DFT results

With HSE, we obtain for Li₇NbAs₄ (C2/c, #15) a calculated smallest valence-to-conduction band gap at the same k-point of 2.155 eV.
With LDA, we obtain for Tl2MgZnH6 (Fm-3m) (+2.4% biaxial strain in the (110) plane) a me* of 0.25 m0.
With GGA-PBE, we obtain for Ga₄AlP₂Sb₃ (R3m, #160) a V/N of 26.8 Å3/atom.
Calculations on GdIr₉Ge₂ (I4₁/amd, #141) with PBE+U yield an a-axis lattice constant of 10.60 Å and a lattice parameter c of 6.911 Å.